Calculated properties

- appearance of Cl⁺ from gaseous LaCl3(NH3) under electron impact (co-products: LaCl2(NH3) + 2 e⁻): CCSD(T)//ωB97X-D3(BJ) (remark: not checked against measurements) thermochemical threshold energy at 0 K 18.43 eV